Calculated properties

Formula & Space group & System & Method & Result & experiment \\
\hline
CaGaSiH & #156 & (0001) biaxial strain, ε = -3% & DFT-PBEsol & shear modulus (VRH average) 48.99 GPa; E_VRH 119.8 GPa; elastic modulus C11 195.2 GPa; elastic modulus C12 65.46 GPa; elastic modulus C13 31.36 GPa & - \\
AlB3As4 & #215 & - & PET-OMAD-S (machine-learned potential) & shear modulus (VRH average) 71.04 GPa; E_VRH 174.8 GPa; highest Γ-point phonon frequency of the simulation cell 639.1 cm^-1; E_mix (ref. AlAs and BAs, both F-43m) 205.3 meV per atom; Hill-averaged Poisson ratio 0.230; calculated Vickers hardness (empirical relation) 10.73 GPa & - \\
Al3N2P & Imm2 & - & PET-OMAD-S (machine-learned potential) & shear modulus (VRH average) 83.24 GPa; E_VRH 209.0 GPa; Hill-averaged Poisson ratio 0.255; calculated Vickers hardness (empirical relation) 12.57 GPa; longitudinal sound speed in the polycrystalline material 9.250 km s⁻¹; polycrystalline transverse sound velocity 5.302 km s⁻¹ & - \\
ordered Hg0.5Zn0.5Se & #160 & - & PET-OMAD-S (machine-learned potential) & shear modulus (VRH average) 19.65 GPa; E_VRH 52.66 GPa; elastic modulus C11 82.82 GPa; elastic modulus C12 39.01 GPa; elastic modulus C13 37.94 GPa; elastic modulus C33 99.68 GPa & - \\
ordered Cs0.75Li0.25F & #221 & - & DFT-PBEsol & shear modulus (VRH average) 12.16 GPa; E_VRH 31.89 GPa; highest Γ-point phonon frequency of the simulation cell 200.9 cm^-1; Hill-averaged Poisson ratio 0.311; longitudinal sound speed in the polycrystalline material 3.262 km s⁻¹; polycrystalline transverse sound velocity 1.708 km s⁻¹ & - \\
sphalerite (ZnS) & - & +6.75% shear deformation between [001] and [110] & DFT-PBEsol & shear modulus (VRH average) 34.40 GPa; E_VRH 90.13 GPa; strain-induced change in total energy 13.22 meV per atom; shear component of the stress tensor 3.267 GPa; Hill-averaged Poisson ratio 0.310 & ZnS (F-43m): Young's modulus 74 GPa (polycrystal, CVD, treated at high temperature and pressure); unstrained ZnS (sphalerite, F-43m): shear modulus 32.3 GPa, Poisson's ratio 0.29 (CVD material) \\
In2AlAs3 & #164 & - & PET-OMAD-S (machine-learned potential) & shear modulus (VRH average) 28.32 GPa; E_VRH 74.74 GPa; elastic modulus C11 106.5 GPa; elastic modulus C12 42.68 GPa; elastic modulus C13 56.31 GPa; elastic modulus C33 97.35 GPa & - \\
TiAl3-type TaGa3 & - & - & PET-OMat-S (machine-learned potential) & shear modulus (VRH average) 73.71 GPa; E_VRH 186.1 GPa; elastic modulus C11 218.6 GPa; elastic modulus C12 121.0 GPa; elastic modulus C13 66.10 GPa; elastic modulus C33 233.0 GPa & - \\
RbLaO2 & #166 & - & PET-OMAD-S (machine-learned potential) & shear modulus (VRH average) 60.03 GPa; E_VRH 146.9 GPa; elastic modulus C11 180.1 GPa; elastic modulus C12 50.62 GPa; elastic modulus C13 12.34 GPa; elastic modulus C33 294.4 GPa & - \\
ordered Rb0.5K0.5Cl & #123 & - & PET-OMAD-S (machine-learned potential) & shear modulus (VRH average) 8.91 GPa; E_VRH 22.67 GPa; highest Γ-point phonon frequency of the simulation cell 140.3 cm^-1; E_mix (ref. KCl and RbCl, both Fm-3m) 8.454 meV per atom; Hill-averaged Poisson ratio 0.272; longitudinal sound speed in the polycrystalline material 3.396 km s⁻¹ & Rb0.5K0.5Cl (alloy, rock salt, Fm-3m): shear modulus 8.34 GPa (300 K, Hill average from single-crystal constants, resonance), Poisson's ratio 0.288 (300 K, Hill average from single-crystal constants, resonance), longitudinal speed of sound 3.393 km/s (300 K, Hill average from single-crystal constants, resonance) \\
WSiC2 & #115 & - & MACE-MPA-0 (machine-learned potential) & shear modulus (VRH average) 69.54 GPa; E_VRH 186.8 GPa; elastic modulus C11 306.9 GPa; elastic modulus C12 115.0 GPa; elastic modulus C13 156.9 GPa; elastic modulus C33 323.6 GPa & - \\
AgBiTe2 & #166 & - & PET-OMAD-S (machine-learned potential) & shear modulus (VRH average) 18.16 GPa; E_VRH 48.63 GPa; elastic modulus C11 76.99 GPa; elastic modulus C12 35.35 GPa; elastic modulus C13 42.96 GPa; elastic modulus C33 58.69 GPa & - \\
Ga3BP4 & #215 & - & PET-OMAD-S (machine-learned potential) & shear modulus (VRH average) 52.93 GPa; E_VRH 134.2 GPa; highest Γ-point phonon frequency of the simulation cell 580.2 cm^-1; E_mix (ref. BP and GaP, both F-43m) 123.0 meV per atom; Hill-averaged Poisson ratio 0.268; calculated Vickers hardness (empirical relation) 7.993 GPa & - \\
Pb2MgS3 & #164 & - & PET-OMAD-S (machine-learned potential) & shear modulus (VRH average) 38.12 GPa; E_VRH 94.39 GPa; elastic modulus C11 99.33 GPa; elastic modulus C12 37.46 GPa; elastic modulus C13 38.27 GPa; elastic modulus C33 115.3 GPa & - \\
NaLaO2 & R-3m & - & PET-OMAD-S (machine-learned potential) & shear modulus (VRH average) 71.37 GPa; E_VRH 189.8 GPa; elastic modulus C11 322.1 GPa; elastic modulus C12 132.4 GPa; elastic modulus C13 128.2 GPa; elastic modulus C33 258.0 GPa & - \\
rock-salt BaTe & Fm-3m & - & DFT-PBEsol & shear modulus (VRH average) 17.79 GPa; E_VRH 45.06 GPa; elastic modulus C11 78.55 GPa; elastic modulus C12 8.97 GPa; elastic modulus C44 10.95 GPa; Hill-averaged Poisson ratio 0.267 & - \\
rock-salt KCl & Fm-3m & - & DFT-PBEsol & shear modulus (VRH average) 10.20 GPa; E_VRH 26.00 GPa; elastic modulus C11 45.20 GPa; elastic modulus C12 6.15 GPa; elastic modulus C44 6.40 GPa; highest Γ-point phonon frequency of the simulation cell 150.6 cm^-1 & shear modulus 9.4 GPa (sylvite, isotropic polycrystal average), Young's modulus 25 GPa (cubic, polycrystal, 293 K), C11 40.5 GPa (298 K, isothermal), C12 6.9 GPa (295 K), C44 6.3 GPa (NaCl type, single crystal, 298 K) \\
osarsite (OsAsS) & P21/c & - & PET-OMAD-S (machine-learned potential) & shear modulus (VRH average) 110.9 GPa; E_VRH 272.9 GPa; Hill-averaged Poisson ratio 0.230; longitudinal sound speed in the polycrystalline material 5.580 km s⁻¹; polycrystalline transverse sound velocity 3.304 km s⁻¹; elastic Debye temperature θD 430.7 K & - \\
CsCl-type CsBr & #221 & - & PET-OMAD-S (machine-learned potential) & shear modulus (VRH average) 9.07 GPa; E_VRH 22.76 GPa; elastic modulus C11 30.14 GPa; elastic modulus C12 8.05 GPa; elastic modulus C44 7.95 GPa; Hill-averaged Poisson ratio 0.254 & shear modulus 8.8 GPa (cubic, polycrystal, 293 K), Young's modulus 22 GPa, C11 30.63 GPa (CsCl type, single crystal, 298 K), C12 8 GPa (CsCl type), C44 7.5 GPa (CsCl structure, single crystal, 298 K, adiabatic, ultrasonic), Poisson's ratio 0.263 (CsCl type, single crystal, 286 K, Hill average of single-crystal constants, ultrasonic pulse) \\
Ni3PdIn2 & #187 & - & MACE-MPA-0 (machine-learned potential) & shear modulus (VRH average) 41.59 GPa; E_VRH 109.5 GPa; elastic modulus C11 172.7 GPa; elastic modulus C12 85.84 GPa; elastic modulus C13 49.66 GPa; elastic modulus C33 178.4 GPa & - \\
In3P2N & I-4m2 & - & DFT-PBEsol & shear modulus (VRH average) 34.30 GPa; E_VRH 90.28 GPa; elastic modulus C11 139.6 GPa; elastic modulus C12 44.14 GPa; elastic modulus C13 66.57 GPa; elastic modulus C33 103.9 GPa & - \\
TiAg2Al & #99 & - & EAM (force field) & shear modulus (VRH average) 25.57 GPa; E_VRH 69.88 GPa; elastic modulus C11 141.4 GPa; elastic modulus C12 53.93 GPa; elastic modulus C13 75.23 GPa; elastic modulus C33 97.49 GPa & - \\
Ir2RhAg & P3m1 & - & PET-OMat-S (machine-learned potential) & shear modulus (VRH average) 87.69 GPa; E_VRH 231.0 GPa; elastic modulus C11 398.9 GPa; elastic modulus C12 148.5 GPa; elastic modulus C13 123.2 GPa; elastic modulus C33 322.6 GPa & - \\
LuRu & #221 & - & PET-OMAD-S (machine-learned potential) & shear modulus (VRH average) 52.88 GPa; E_VRH 139.9 GPa; elastic modulus C11 218.5 GPa; elastic modulus C12 87.90 GPa; elastic modulus C44 45.92 GPa; Hill-averaged Poisson ratio 0.323 & - \\